B3 AlAs, As on the Al site, net charge +2 e
functional: DFT-r2SCAN
remark: such values missed their lab check
ΔE_B(As 3d) w.r.t. perfect bulk (initial-state approx., 1 atom, 0.0 Å from defect center): 3.35 eV
initial-state As 3d core-level binding-energy shift relative to the perfect crystal, averaged over 4 atoms 2.5 Å from the defect center: 1.61 eV

zinc-blende GaAs (F-43m, No. 216), substitutional Sb on the Ga site, net charge +2 e
functional: DFT-r2SCAN
remark: such values missed their lab check; one k-point can split like atoms by about 0.3 eV
initial-state As 3d core-level binding-energy shift relative to the perfect crystal, averaged over 4 atoms 2.6 Å from the defect center: 1.12 eV

CuAu-I ordered InGaAs2 (P-4m2, No. 115), In on the As site, net charge 0 e, In/Ga ordering on alternate (001) planes, unlike the near-random real alloy
functional: DFT-r2SCAN
remark: such values missed their lab check; one k-point can split like atoms by about 0.3 eV
mean As 3d BE shift vs. defect-free bulk in the initial-state approximation (4 atoms 3.9 Å from the defect centre, lower-valued of 2 groups at this distance): -0.09 eV
arsenic 3d initial-state chemical shift in binding energy, referenced to the perfect lattice and averaged over the 2 atoms in the higher-valued of 2 distinct sets lying 3.9 Å from the centre of the defect: 0.27 eV
initial-state As 3d core-level binding-energy shift relative to the perfect crystal, averaged over 2 atoms 4.3 Å from the defect center: -0.07 eV
ΔE_B(As 3d) w.r.t. perfect bulk (initial-state approx., 1 atom, 4.7 Å from defect center): 0.03 eV